DFT results

CdZn4Se2Te3 (Cm, No. 8), P_Te (next to 3 Cd and 1 Zn), substituted fraction x = 1/9 by SOGGA => computed electronic gap between occupied and empty levels 0.000 eV
aluminum fluoride (AlF3) (Pm-3m, No. 221), neutral Al_i, cell size N_atoms = 64 by TM => computed widest DOS gap near the Fermi level E_F 3.988 eV, computed electronic gap between occupied and empty levels 0.000 eV [measured: undoped AlF3 (R-3c): band gap 11.0 eV (approximate value)]
Cd6S5Se (C222) by PET-OMAD-S (machine-learned potential) => enthalpy of formation -0.62 eV per atom
Al2SiTe (I-42d, No. 122) by HSE06 => computed widest DOS gap near the Fermi level E_F 1.607 eV, computed electronic gap between occupied and empty levels 1.607 eV
ScAlNb2O8 (Cm), neutral Nb vacancy (5-fold site), 36-atom cell, from the pure elements by MS-B86bl (remark: doubtful: it includes the strain energy of another functional's geometry) => formation energy 16.09 eV
Fe2Si3 (P-3m1, No. 164), neutral Si_Fe, in the silicon-rich limit, using a cell of 30 atoms by r2SCAN (remark: doubtful: a missing or small moment may come from starting with too little spin, or none) => formation energy 0.59 eV
Sc5Cu5O13 (P1, No. 1) by PBEsol => largest local spin magnetic moment μ_spin 0.324 μB
α-rubidium azide by AK13 => computed widest DOS gap near the Fermi level E_F 5.324 eV, computed electronic gap between occupied and empty levels 5.324 eV
V4WIr5 (P4/mmm), (110) surface, 5.8 Å film by PBEsol => average DOS within approximately ±0.2 eV of the Fermi level 1.134 states/eV per atom
Mn4Co3Ni (I4/mmm, No. 139) by HSE06 => net magnetization 2.46 μB per atom
Au3InSbBi (P21/m), neutral Bi vacancy, 24-atom cell by PBEsol => average outward movement of the atoms coordinating the defect site 0.091 Å, maximum change in position of a host atom 0.367 Å
monoclinic WO3 (P21/c), Pd substituting for W (site 1 of 2), 1 in 8 by DD-r2SCANH => computed electronic gap between occupied and empty levels 1.161 eV, largest local spin magnetic moment μ_spin 0.648 μB
ZrReSe4 (P-1, No. 2), neutral Se_i, cell size N_atoms = 36 by r2SCAN+D3(BJ) => maximum change in position of a host atom 1.529 Å
AcScO3 (Imma, No. 74), neutral Ac_Sc, relative to the pure elements, supercell of 30 atoms by HSE06 => formation energy 4.62 eV
SrTe3 (P-42_1m, No. 113) by HSE06 => computed band gap 1.27 eV
ordered PbS0.25Se0.75 (Pmm2, No. 25), In_Pb (site 3 of 3), 25% In doping by r2SCAN+rVV10 => lattice parameter a 4.235 Å, length of lattice vector b 8.540 Å, c-axis lattice parameter 6.030 Å, average distance from the impurity site to the 6 nearest atoms 2.970 Å, relative change in volume per atom -3.724 %
MgCd2S3 (001) surface (Immm, No. 71), 11.3 Å thin film by BEEF-vdW (remark: doubtful: it includes the strain energy of another functional's geometry) => surface energy γ 0.63 J m⁻²
SrPd2GeP (I4mm, No. 107), Pt_Pd, substituted fraction x = 1/10 by HSE06 => average DOS within approximately ±0.4 eV of the Fermi level 0.344 states/eV per atom
LaYBi2 (R-3m, No. 166), neutral Y_La, relative to the pure elements, supercell of 28 atoms by r2SCAN => formation energy 0.42 eV
CrPt (P4/mmm) by HSE06 (remark: not the ground state) => average DOS within approximately ±0.2 eV of the Fermi level 0.589 states/eV per atom, spin polarization ratio near the Fermi energy 31.58 %, largest local spin magnetic moment μ_spin 3.168 μB [measured: CrPt (CuAu (L1_0) type, P4/mmm): ordered moment 2.24 μB (for Cr, 298 K, neutron diffraction)]
FeSb4 (C2, No. 5), Co_Fe, substituted fraction x = 1/6 by PBEsol => ΔE_sub -0.18 eV
MgTm (110) surface (Pm-3m, No. 221), 5.4 Å thin film by PBEsol => average DOS within approximately ±0.2 eV of the Fermi level 5.027 states/eV per atom, spin polarization ratio near the Fermi energy -86.63 %, largest local spin magnetic moment μ_spin 1.208 μB
ScNiCu (Cmcm, No. 63) by r2SCAN+rVV10 => volume 14.4 Å³/atom
chalcopyrite CuGaS₂, B dopant on a Cu site, 1-in-8 replacement by HSE06 => computed electronic gap between occupied and empty levels 0.000 eV